DFT results

When Pd3Sn4 (C2/m) is calculated with r2SCAN, the heat of formation is -0.43 eV atom⁻¹. When Cd6S2Te3Se (P1) is calculated with SCAN (remark: doubtful: it includes the strain energy of another functional's geometry), the heat of formation is -0.60 eV atom⁻¹. When RuTaO4 (I41md) is calculated with AM05 (remark: doubtful: it includes the strain energy of another functional's geometry), the heat of formation is -1.93 eV atom⁻¹. We ran MACE-MPA-0 (machine-learned potential) on MoVSi (P4/nmm) and found that its heat of formation is -0.42 eV atom⁻¹. We ran revTPSS on MgLu2C2 (P-3m1) (remark: doubtful: it includes the strain energy of another functional's geometry) and found that its heat of formation is -0.29 eV atom⁻¹. When zirconium(IV) silicate (ZrSiO4) (I-4m2) is calculated with RPA@r2SCAN, the heat of formation is -3.06 eV atom⁻¹. Experiment gives ZrSiO4 (zircon, I41/amd) a formation enthalpy of -3.5125 eV/atom (298 K). We ran PBEsol on Pd2AsTe (P-6m2) and found that its heat of formation is -0.32 eV atom⁻¹. When Cs4ZnSb2 (R-3m) is calculated with HSE06, the heat of formation is -0.51 eV atom⁻¹. When YCo3NiSn (P2/m) is calculated with PET-OMat-S (machine-learned potential), the heat of formation is -0.19 eV atom⁻¹. We ran LDA on Cu2GaBTe2Se2 (C2) and found that its heat of formation is -0.13 eV atom⁻¹. We ran HSE06 on Au2ZnSb (R3m) and found that its heat of formation is -0.04 eV atom⁻¹. When CaMgTl2Cl6 (R-3) is calculated with r2SCAN, the heat of formation is -1.96 eV atom⁻¹. We ran HSE06 on TaNbCSn (P-3m1) (remark: doubtful: it includes the strain energy of another functional's geometry) and found that its heat of formation is -0.50 eV atom⁻¹. We ran r2SCAN+rVV10 on Hf2CrN (P63/mmc) (remark: not the ground state) and found that its heat of formation is -0.80 eV atom⁻¹. We ran LDA on ZnHfO3 (R-3) (remark: doubtful: it includes the strain energy of another functional's geometry) and found that its heat of formation is -2.96 eV atom⁻¹. When Ag2ZnSiS4 (Pc) is calculated with LDA (remark: doubtful: it includes the strain energy of another functional's geometry), the heat of formation is -0.56 eV atom⁻¹.